First-principles data

[r²SCAN] Sc6Ru5Sn intermetallic in Immm: reflectance dip wavelength = 450 nm, R_min at the reflectivity dip = 41 %
[r²SCAN] SrSnO3 (strontium stannate) in C2/c: electron DOS effective mass = 0.40 m₀, CB effective density of states at 300 K = 6.5e+18 cm⁻³, energy of the next conduction band above the lowest one = 2.17 eV, hole effective mass mp* = 8.1 m₀, hole density-of-states effective mass = 11 m₀, effective density of states at the valence band edge at 300 K = 9e+20 cm⁻³
[r²SCAN] calcium lanthanum palladium germanide (CaLaPd5Ge2) in P4/mmm: mean imaginary dielectric constant ε₂ due to interband transitions at wavelengths of 800 to 2500 nm = 32
[r²SCAN] YCu2GaAl intermetallic in P4/nmm: volume-normalised absorption cross-section of a small spherical particle in water over 400–700 nm = 25 μm²/μm³, volume-normalised absorption cross-section of a small spherical particle in water over 700–1350 nm = 4.3 μm²/μm³
[r2SCAN+rVV10] C15H13NiS4 in P-1: mh* at 17° from [111] = 7.6 m₀, mh* at 10° from [1−11] = 14 m₀
[HSE06] bismuth platinum fluoride (BiPtF7) in P21/c: calculated direct band gap = 4.22 eV, calculated Eg^SOC = 3.72 eV, calculated Eg^dir (with SOC) = 3.81 eV
[r2SCAN+U] MnSrAsO6 in P312: plasma frequency = 0.46 eV, r.m.s. Fermi speed = 0.81 ×10⁵ m/s, ρ0λ product = 198 ×10⁻¹⁶ Ω m², minimum plasma energy ħω_p = 0.39 eV, largest principal plasma frequency = 0.49 eV, resistivity–mean free path product along the best axis = 176 ×10⁻¹⁶ Ω m²
[r2SCAN+rVV10] Cs2SrThSe4 in P2/m: G = 19.3 GPa, Young's modulus = 48.6 GPa, lateral contraction ratio ν = 0.26, ρ = 5.27 g cm⁻³, bulk modulus (K) = 34.0 GPa, AU = 0.69
[r²SCAN] NaHfO5As in C2/c: O 2p orbital occupancy per atom = 5.0, DOS-weighted average of E − E_VBM over occupied O 2p states = -2.60 eV
[r²SCAN] NaLi2In6 in Immm: avg. Bader vol. (Na) = 9.9 Å^3, avg. Bader vol. (Li) = 4.2 Å^3, avg. Bader vol. (In) = 33.0 Å^3
[GW (G₀W₀@r2SCAN)] hafnium vanadium oxide (HfVO4) in P2/c: calculated direct band gap = 1.97 eV, calculated Eg^SOC = 1.84 eV, Z_VBM = 0.71, Z(CBM) = 0.70
[r²SCAN] ordered Hf0.5Ti0.5Ag2 in P4/mmm: mean imaginary dielectric constant ε₂ due to interband transitions at wavelengths of 800 to 2500 nm = 30